Ni2AlP (P2_1/c) was studied in r2SCAN meta-GGA, where its intermediate principal plasma energy normalized to the largest equals 0.85, its total solar absorptance of a smooth, flat surface equals 47 %, its visible light transmittance of a film 200 nm thick equals 0.00 %, its localized surface plasmon resonance quality factor −ε1/ε2 at 555 nm equals 0.00, its reflectance (555 nm) equals 50 % and its polarization-dependent reflectance difference (555 nm) equals 9 points.

Zr3TaN2 (R-3m) was studied in r2SCAN meta-GGA, where its intermediate principal plasma energy normalized to the largest equals 0.90, its total solar absorptance of a smooth, flat surface equals 40 %, its visible light transmittance of a film 10 nm thick equals 28 %, its localized surface plasmon resonance quality factor −ε1/ε2 at 633 nm equals 0.12, its reflectance (633 nm) equals 54 % and its polarization-dependent reflectance difference (633 nm) equals 10 points.

Mn3Fe (Immm) was studied in r2SCAN meta-GGA, where its intermediate principal plasma energy normalized to the largest equals 0.75, its total solar absorptance of a smooth, flat surface equals 38 %, its visible light transmittance of a film 10 nm thick equals 15 %, its localized surface plasmon resonance quality factor −ε1/ε2 at 633 nm equals 0.03, its reflectance (633 nm) equals 63 % and its polarization-dependent reflectance difference (633 nm) equals 3 points.

Within r2SCAN meta-GGA, Sc12MgNi6 (Im-3) is found to have an intermediate principal plasma energy normalized to the largest of 1, a total solar absorptance of a smooth, flat surface of 41 %, a visible light transmittance of a film 10 nm thick of 25 %, a localized surface plasmon resonance quality factor −ε1/ε2 at 633 nm of 0.00, a reflectance (633 nm) of 52 % and a polarization-dependent reflectance difference (633 nm) of 0 points.

Fe2Co3Al (Cmmm) was studied in r2SCAN meta-GGA, where its intermediate principal plasma energy normalized to the largest equals 0.93, its total solar absorptance of a smooth, flat surface equals 42 %, its visible light transmittance of a film 10 nm thick equals 20 %, its localized surface plasmon resonance quality factor −ε1/ε2 at 633 nm equals 0.00, its reflectance (633 nm) equals 55 % and its polarization-dependent reflectance difference (633 nm) equals 3 points.

Within r2SCAN meta-GGA, Ba7In3O2 (Cmmm) is found to have an intermediate principal plasma energy normalized to the largest of 1, a total solar absorptance of a smooth, flat surface of 52 %, a visible light transmittance of a film 10 nm thick of 35 %, a localized surface plasmon resonance quality factor −ε1/ε2 at 633 nm of 0.04, a reflectance (633 nm) of 49 % and a polarization-dependent reflectance difference (633 nm) of 4 points.

Within r2SCAN meta-GGA, AuBe5-type HfNi5 is found to have an intermediate principal plasma energy normalized to the largest of 1, a total solar absorptance of a smooth, flat surface of 35 %, a visible light transmittance of a film 10 nm thick of 23 %, a localized surface plasmon resonance quality factor −ε1/ε2 at 250 nm of 0.10, a reflectance (250 nm) of 43 % and a polarization-dependent reflectance difference (250 nm) of 0 points.

BaCu2Sn2 (C2/m) was studied in r²SCAN+rVV10, where its intermediate principal plasma energy normalized to the largest equals 0.93, its total solar absorptance of a smooth, flat surface equals 49 %, its visible light transmittance of a film 10 nm thick equals 27 %, its localized surface plasmon resonance quality factor −ε1/ε2 at 633 nm equals 0.00, its reflectance (633 nm) equals 48 % and its polarization-dependent reflectance difference (633 nm) equals 10 points.

Zr8C4N3 (C2/m) was studied in r²SCAN+rVV10, where its intermediate principal plasma energy normalized to the largest equals 0.93, its total solar absorptance of a smooth, flat surface equals 49 %, its visible light transmittance of a film 10 nm thick equals 37 %, its localized surface plasmon resonance quality factor −ε1/ε2 at 1064 nm equals 0.20, its reflectance (1064 nm) equals 62 % and its polarization-dependent reflectance difference (1064 nm) equals 12 points.

ZnGaSnSb3 (Imm2) was studied in r2SCAN meta-GGA (remark: only rough, in a semimetal), where its intermediate principal plasma energy normalized to the largest equals 0.75.

Y12MgNi6 (Im-3) was studied in r2SCAN meta-GGA, where its intermediate principal plasma energy normalized to the largest equals 1, its total solar absorptance of a smooth, flat surface equals 41 %, its visible light transmittance of a film 10 nm thick equals 26 %, its localized surface plasmon resonance quality factor −ε1/ε2 at 633 nm equals 0.04, its reflectance (633 nm) equals 51 % and its polarization-dependent reflectance difference (633 nm) equals 0 points.

SrLa3Te4 (R-3m) was studied in r²SCAN+rVV10, where its intermediate principal plasma energy normalized to the largest equals 1, its total solar absorptance of a smooth, flat surface equals 59 %, its visible light transmittance of a film 10 nm thick equals 76 %, its localized surface plasmon resonance quality factor −ε1/ε2 at 633 nm equals 0.00, its reflectance (633 nm) equals 21 % and its polarization-dependent reflectance difference (633 nm) equals 3 points.